Computed values

[DFT (LDA)] K2AgOI (P4/mmm) (remark: doubtful: it includes the strain energy of another functional's geometry): energy of formation = -1.19 eV/atom
[DFT-HSE06] Ge₂LaPdSi (#107): energy of formation = -0.78 eV/atom
[AM05] magnesium gallium selenide (#227): energy of formation = -0.64 eV/atom
[OFR2] Al4TiO8 (C2/m) (remark: doubtful: it includes the strain energy of another functional's geometry): energy of formation = -3.09 eV/atom
[PET-OMat-S (machine-learned potential)] BaIrP₂Rh (#119): energy of formation = -0.93 eV/atom
[PET-OMat-S (machine-learned potential)] Fe₆SiZn (#123): energy of formation = -0.11 eV/atom
[DFT-HSE06] EuGe₄Ir₄Sr (#65): energy of formation = -0.78 eV/atom
[DFT-HSE06] Ir₂Nb₃Ti₃ (#25) (remark: doubtful: it includes the strain energy of another functional's geometry): energy of formation = -0.62 eV/atom
[DFT-PBEsol] ZrV2C2 (R-3m): energy of formation = -0.57 eV/atom
[DFT-PBEsol] BPTi₂ (#194): energy of formation = -0.89 eV/atom
[PET-MAD-S 1.6 (machine-learned potential)] Zr6PtSi2 (P-62m): energy of formation = -0.74 eV/atom
[rSCAN] AgF₆Te (#225) (remark: doubtful: it includes the strain energy of another functional's geometry): energy of formation = -1.91 eV/atom